Simulation summary

Formula	Symmetry	System	observed	Method	Remark	Result
CdU	P4/mmm	-	-	GGA-PBEsol	-	bulk modulus 87 GPa
chrome carbide	Cmcm	+2.4% uniaxial strain along [010], other dimensions held	unstrained Cr3C2 (Pnma): band gap = 0 eV (metallic, no gap)	HSE12	-	theoretical band gap 0.00 eV
Co4Ir2TaV3	Cmmm	-	-	GGA-PBEsol	-	formation energy -0.31 eV/atom
Mo3S4Se2	Cm	+1.5% biaxial strain in the (001) plane	-	HSE06+D3	-	volume 18.8 Å³/atom
HfSe6Zr2	P-3m1	-	-	MACE-MPA-0 (machine-learned potential)	-	formation energy -1.03 eV/atom
I4LiY	P-1	-	-	TM	doubtful: it includes the strain energy of another functional's geometry	energy relative to the P2/m order -5.481 meV/atom
AlNbRh4	F-43m	-	-	HSE06	-	Poisson's ratio (Hill average) 0.355; longitudinal speed of sound in a polycrystal 5.897 km/s; transverse speed of sound in a polycrystal 2.797 km/s; elastic Debye temperature 380.0 K
MnNi6	C2/m	-	-	r²SCAN	-	density of states within about 0.2 eV of the Fermi level 0.952 states/eV per atom; spin polarisation near the Fermi level -68.83 %; largest spin moment on one atom 3.492 μB
Cr4N3Si	P6_3/mmc	-	-	r²SCAN	not the ground state	magnetic moment 1.21 μB/atom
As2Ga5N2P	R3m	-2.4% biaxial strain in the (0001) plane, other dimensions held	-	r²SCAN	-	density of states within about 0.2 eV of the Fermi level 0.054 states/eV per atom; energy relative to the unstrained cell 15.13 meV/atom; mean in-plane stress, positive in tension -6.026 GPa
Cu4ScZr3	I4/mmm	I4/mmm order with 42% unlike pairs	-	r²SCAN	-	volume 17.2 Å³/atom
AlSiTe3	C2/m	-	-	LDA	doubtful: it includes the strain energy of another functional's geometry	formation energy -0.25 eV/atom
TiCu2Al	Fm-3m	-	-	r²SCAN	-	density of states within about 0.2 eV of the Fermi level 0.385 states/eV per atom; mean Fermi velocity 5.496 10⁵ m/s
Co2Cu3Ni6Ru4	C2/m	-	-	HSE06	doubtful: the run may have ended in a false, metastable or unconverged electronic or spin state	volume 12.3 Å³/atom
CaNi2AlSi	I-4m2	-	-	MACE-MPA-0 (machine-learned potential)	-	bulk modulus 81 GPa
CrMn2S6Ti	R3	-	-	HISS	not the ground state	theoretical band gap 0.00 eV
Ge3Hf5	P6_3/mcm	at 16 GPa	Ge3Hf5 (P63/mcm) at ambient pressure: band gap = 0 eV (metallic, no gap)	r²SCAN	-	theoretical band gap 0.00 eV
Cd5GaMn2	Pbam	-	-	PBEsol+DMFT	-	theoretical band gap 0.00 eV
Au6Ni5	Immm	-	-	MACE-MPA-0 (machine-learned potential)	without LO-TO splitting	highest zone-center phonon 198 cm-1
Pt	R-3m	-1% biaxial strain in the (0001) plane	unstrained Pt (fc cubic, Fm-3m): density = 21.5 g/cm³ (293 K)	r²SCAN	-	lattice constant a 2.720 Å; lattice constant c 21.39 Å; density 21.27 g/cm³; mean distance to the nearest neighbour 2.720 Å; shortest distance from Pt to its first shell of neighbours 2.720 Å; longest distance from Pt to its first shell of neighbours 2.862 Å
CCuNO	Pm	-	-	GW (G0W0@HSE06)	-	theoretical smallest direct gap 2.709 eV; median energy of the optical transitions 5.903 eV
SeTeZr2	P-1	-	-	PET-OMat-S (machine-learned potential)	-	shear modulus (Hill average) 57.63 GPa; Young's modulus (Hill average) 144.4 GPa; highest zone-centre vibration of the computed cell 219.2 cm⁻¹; energy relative to the Pmc21 order -17.98 meV/atom; Poisson's ratio (Hill average) 0.253; longitudinal speed of sound in a polycrystal 4.915 km/s
V3Zn	Pm-3m	no spin	-	LDA	-	density of states within about 0.4 eV of the Fermi level 1.269 states/eV per atom
Cu7Ir3	Cm	-	-	SevenNet-l3i5 (machine-learned potential)	-	volume 13.0 Å³/atom